We ran r2SCAN meta-GGA on FePt in I41/amd and found that its average Bader charge of Fe is 0.77 e and its average Bader charge of Pt is -0.77 e.

When Zr3Mn8In in P3m1 is calculated with r2SCAN meta-GGA, the average Bader charge of Zr is 1.18 e, the average Bader charge of Mn is -0.40 e and the average Bader charge of In is -0.30 e.

When Ba3ScMo2O9 in Cm is calculated with r2SCAN+U, the average Bader charge of Ba is 1.58 e, the average Bader charge of Sc is 2.08 e, the average Bader charge of Mo is 2.47 e and the average Bader charge of O is -1.31 e.

We ran r2SCAN meta-GGA on Sr3B2N4 in Pm-3m and found that its average Bader charge of Sr is 1.56 e, its average Bader charge of B is 2.10 e and its average Bader charge of N is -2.21 e.